DFT results

Task: estimate the r²SCAN result for the (101) surface of GdPd2Si (space group Pnma) (ending in Gd over Gd and Pd2Si).
Answer: tensile surface stress averaged over directions 1.0 N/m

Task: estimate the r²SCAN result for the (10-1) face of LiLa2SbO6 (space group P21/c, monoclinic) (outermost layer O, subsurface O, from the bulk band edges).
Answer: ionization potential 6.4 eV

Q: What does r2SCAN+rVV10 give for Na2SrP2S6·8H2O (space group C2/c, monoclinic)?
A: The layer electron affinity is 1.87 eV, the layer thickness between outermost nuclei is 4.59 Å, the layer spacing in the crystal is 6.07 Å and the shortest contact between layers is 2.23 Å.

Task: estimate the r²SCAN result for the (001) face of Sc3MgIn4 (space group I4/mmm, tetragonal) (outermost layer 2 In, subsurface Sc and, on the other side, outermost layer ScMg, subsurface 2 In).
Answer: mean surface energy 1.25 J/m² and mean tensile surface stress averaged over directions 0.2 N/m

Q: What does HSE06 give for the (001) face of Hg2SnS2Br2 (space group P21/c, monoclinic) (outermost layer S, subsurface Hg, Hg (out of HgBr2) and S, from the bulk band edges)?
A: The electron affinity is 3.6 eV.

Q: What does HSE06 give for the random-alloy phase of IrAs0.75Sb2.25 (space group Im-3, cubic)?
A: The gaps to the conduction edge at other points (near k = (0.23, 0.21, 0)) is 0.73 eV and the gaps to the conduction edge at other points (P) is 0.81 eV.

Experimentally, Fe (γ, Fm-3m) has a mean surface energy of 2.15 J/m² (high temperature, printed temperature unit doubtful).
Q: What does r²SCAN give for the (110) face of fcc Fe (outermost layer Fe, subsurface Fe)?
A: The surface energy is 2.4 J/m².

Q: What does r2SCAN with HSE06 band edges give for a vacancy on the lithium sublattice in LiAlSi2O6 (space group C2/c, monoclinic) (under the most favorable growth conditions for the defect) (remark: further charges may be stable)?
A: The formation energy with Fermi level in mid gap is -0.42 eV.

Task: estimate the r2SCAN with HSE06 band edges result for a praseodymium dopant on a calcium site in Ca6GaN5 (space group P63/mcm, hexagonal) (under the most favorable growth conditions for the defect).
Answer: formation energy with Fermi level at valence band top (charge +1) -1.27 eV and formation energy with Fermi level at valence band top (charge 0) 0.34 eV

Task: estimate the r2SCAN+rVV10 result for HfNb2Te2 (space group I4/mmm).
Answer: energy of formation -0.5 eV per atom

Q: What does r2SCAN+rVV10 give for InAlS2 (space group C2/m)?
A: The volume is 24 Å³ per atom.

Task: estimate the r²SCAN result for the (10-11) face of CaZn5 (space group P6/mmm, hexagonal) (outermost layer half a layer of Zn, subsurface Zn and CaZn2).
Answer: outer atoms move out from slab middle (Zn) -0.16 Å